DFT results

[HSE06-D3(BJ)//r2SCAN+rVV10] clean Ge(111)-2x2, adatom model, neutral Sb atom on Ge's site, in-plane supercell area 1.66 nm² (remark: r2SCAN+rVV10 missed its lab check): segregation energy from the sixth atomic layer to an adatom's place (negative if favourable) = -0.93 eV, segregation energy from the sixth atomic layer to the top atomic layer (a site that bears an adatom) (negative if favourable) = -0.87 eV, segregation energy from the sixth atomic layer to the top atomic layer (a threefold site) (negative if favourable) = -1.04 eV, segregation energy from the sixth atomic layer to the third atomic layer (negative if favourable) = -0.31 eV